First-principles data

formula, space group, system, theory, remark, surface energy [J/m2]
cubic Cu2 Li1 Si1, #225, "(110) facet, slab thickness = 6.0 Å", optB88-vdW, doubtful: it includes the strain energy of another functional's geometry, 1.34
tetragonal Ta8 Ti1, #139, "(100) facet, slab thickness = 9.8 Å", PET-OMat-S (machine-learned potential), -, 2.44
Ga2PSb, I-42d, "(110) surface, 12.3 Å film", DFT-r2SCAN, -, 0.70
rhombohedral Au2 Pd1, #166, "(101̄1) facet, slab thickness = 6.1 Å", EAM (force field), -, 1.33
MoCr4, I4/m, "(100) surface, 16.1 Å film", MS0, doubtful: it includes the strain energy of another functional's geometry, 3.46
orthorhombic As1 C1 Zr3, #63, "(110) facet, slab thickness = 6.6 Å", HISS, doubtful: it includes the strain energy of another functional's geometry, 2.33
trigonal Nb2 Ta6 Ti1, #164, "(101̄0) facet, slab thickness = 8.0 Å", DFT-r2SCAN, -, 2.74
cubic TlAt (thallium(I) astatide), #225, "(001) facet, slab thickness = 10.5 Å", DFT-PBEsol, -, 0.10
monoclinic As1 Au1 Te1, #12, "(100) facet, slab thickness = 5.9 Å", DFT-HSE06, doubtful: it includes the strain energy of another functional's geometry, 0.22
rhombohedral La2 P1 Pd6, #166, "(0001) facet, slab thickness = 17.0 Å", DFT-PBEsol, -, 1.13
Cd5SSe4, Immm, "(100) surface, 5.9 Å film", SevenNet-l3i5 (machine-learned potential), -, 0.59
tetragonal Hf1 Ni1 Y1, #129, "(101) facet, slab thickness = 14.6 Å", HSE12, doubtful: it includes the strain energy of another functional's geometry, 1.69
orthorhombic ordered Ba₀.₅Ca₁.₅Ge, #26, "(110) facet, slab thickness = 4.3 Å", optPBE-vdW, doubtful: it includes the strain energy of another functional's geometry, 0.69
orthorhombic Be1 Hg1 Te3 Zn1, #44, "(010) facet, slab thickness = 4.3 Å", DFT-r2SCAN, -, 0.21
Ag2CdGeSe3Te, Cm, "(010) surface, 8.4 Å film", r²SCAN+SOC, doubtful: it includes the strain energy of another functional's geometry, 0.34
hexagonal Ga1 Mg2, #194, "(0001) facet, slab thickness = 14.4 Å", r²SCAN+D4, -, 0.64
rhombohedral Cu1 La2 Si1, #160, "(112̄0) facet, slab thickness = 6.3 Å", HISS, doubtful: it includes the strain energy of another functional's geometry, 0.97
Y6MnSn2, P-62m, "(10-10) surface, 20.9 Å film", optB88-vdW, doubtful: it includes the strain energy of another functional's geometry, 1.19
tetragonal Mn2 V1 Zn1, #123, "(110) facet, slab thickness = 8.2 Å", DFT (LDA), doubtful: it includes the strain energy of another functional's geometry, 3.00
hexagonal Mg2 Ni1 Si1, #194, "(112̄0) facet, slab thickness = 10.2 Å", DFT-HSE06, doubtful: it includes the strain energy of another functional's geometry, 1.14
cubic Ge1 Ni1 Rh2, #225, "(110) facet, slab thickness = 6.2 Å", HISS, doubtful: it includes the strain energy of another functional's geometry, 0.92
orthorhombic Al2 Au3, #62, "(100) facet, slab thickness = 11.9 Å", DFT-PBEsol, -, 1.40
orthorhombic Hf3 Mn1 Zr2, #65, "(100) facet, slab thickness = 9.7 Å", DFT-PBEsol, -, 1.72
AlB2-type vanadium diboride, -, "(101̄1) facet, slab thickness = 7.8 Å", DFT-HSE06, doubtful: it includes the strain energy of another functional's geometry, 2.23
monoclinic Mn1 O4 Ti1, #13, "(001) facet, slab thickness = 7.3 Å", HISS, not the ground state; doubtful: it includes the strain energy of another functional's geometry, 1.59
BaIn2Ga2, I4/mmm, "(100) surface, 7.1 Å film", MS-B86bl, doubtful: it includes the strain energy of another functional's geometry, 0.60
rhombohedral Al3 Cu2 Ni2, #160, "(112̄0) facet, slab thickness = 6.7 Å", DFT-PBEsol, -, 1.54
Sr3InAlSi2, Imm2, "(100) surface, 8.5 Å film", DFT-r2SCAN, -, 0.91
CaLa4Zn5, P4/mmm, "(110) surface, 10.4 Å film", vdW-DF2, doubtful: it includes the strain energy of another functional's geometry, 0.67
orthorhombic Ga1 Ir1 Sc1, #62, "(100) facet, slab thickness = 12.6 Å", DFT (LDA), doubtful: it includes the strain energy of another functional's geometry, 1.90
CrCo2, Cmcm, "(001) surface, 9.8 Å film", PET-OMat-S (machine-learned potential), -, 2.71
tetragonal Cr8 Rh1, #139, "(101) facet, slab thickness = 8.1 Å", PET-OMat-S (machine-learned potential), -, 2.92